DFT results

amorphous SiO$_{2}$ with 4.1 OH/nm², reaction O-H* + O-Si(SiCl3)Cl2* → (O)2Si(SiCl3)Cl* + HCl (later ligand exchange; following O-H* + Si2Cl6 → O-Si(SiCl3)Cl2* + HCl; the grafted Si is bonded to one O of the surface; SiCl3 = trichlorosilyl), 1.45 nm² supercell; HSE06-D3(BJ)//r2SCAN+rVV10 (remark: r2SCAN+rVV10 missed its lab check on barriers; may be largely strain; one patch of a glass that a learned potential made); activation energy E$_{a}$: 1.80 eV; barrier for the back reaction of the adsorbed products: 0.97 eV
Si(100)-(2×1), with one H on each dimer atom, reaction Si-H* + Hf(NEtMe)4 → Si-Hf(NEtMe)3* + HNEtMe (Hf(NEtMe)4 = tetrakis(ethylmethylamido)hafnium), 1.18 nm² cell; optB88-vdW//r2SCAN+rVV10 (remark: r2SCAN+rVV10 missed its lab check on barriers; crowded by its periodic images); activation barrier relative to the adsorbed state: 0.61 eV; transition-state energy relative to the separated reactants: -0.45 eV